DFT results

## ordered GaP0.2As0.4Sb0.4(11-20) (R3m, #160), slab thickness = 8.2 Å
DFT-LDA results
electron affinity (EA): 4.09 eV

## MgAg3 (I4/mmm), neutral Mg-on-Ag antisite (site 1 of 2), 32-atom cell, Ag-rich
LAK results
remark: doubtful: it includes the strain energy of another functional's geometry
ΔE_f: -0.21 eV

## GeC7 (P-43m, #215)
mBJ results
calculated max. energy gap near E_F: 3.019 eV
calculated occupied-unoccupied gap: 3.019 eV

## ordered HfGe0.5Si0.5O4 (I-4, #82)
r²SCAN+D3(BJ) results
electron effective mass: 1.52 m_0

## fcc Cu(110), slab thickness = 6.3 Å
WC results
remark: doubtful
electronic density of states near the Fermi level (within about 0.2 eV): 0.350 states/eV per atom

## AlCu3Pd3Fe (P-4m2, #115), point defect Ga(Cu) (next to 4 Al, 4 Cu and 4 Pd), Ga doping level: 16.7%
DFT (PBEsol) results
electronic density of states near the Fermi level (within about 0.4 eV): 0.633 states/eV per atom
spin polarization around the Fermi energy: -53.40 %
total spin magnetic moment of the cell: 6.843 μ_B
largest atomic spin magnetic moment: 3.060 μ_B

## NbC (P63/mmc), (10-10) surface, 16.2 Å film
DFT (PBE) results
mean NN distance: 2.212 angstrom
slab thickness between the outermost nuclei: 14.77 angstrom
shortest interatomic distance d_min: 2.152 angstrom

## CoFeB(110) (Fmmm, #69), slab thickness = 5.3 Å
DFT (PBEsol) results
vacuum work function: 4.50 eV

## BGaAlP3(010) (Imm2, #44), slab thickness = 5.4 Å
SevenNet-l3i5+D3(BJ) (machine-learned potential) results
surface energy per unit area: 1.23 J/m2

## Cu5Ni(010) (C2/m, #12), slab thickness = 11.3 Å
DFT (PBE) results
calculated energy band gap: 0.00 eV

## TaMoS2Se2 (P3m1, #156), neutral point defect S(Ta), supercell of 24 atoms
PBE+D3(BJ) results
average outward displacement of the defect's nearest neighbors: 0.101 angstrom
maximum host-atom displacement: 0.258 angstrom

## TiSiN2O(010) (Cc, #9), slab thickness = 11.6 Å
r2SCAN meta-GGA results
electron affinity (EA): 3.16 eV